Computed values

DFT (LDA) predicts that alpha′-Ag3In [Pm-3m] (+5.4% shear strain between [110] and [001]) has a lowest optical phonon frequency at Γ (imaginary shown as negative) of 95.05 cm^-1.
DFT-r2SCAN predicts that BeCd₄Se₅ [No. 160] has an electron effective mass m* of 0.12 m_e.
DFT-PBEsol gives Cd7S4TeSe2 [Cm] a volume per atom of 27 Å3/atom.
DFT (LDA) gives PbZn3Se4 [R3m] a computed Eg^dir of 1.086 eV.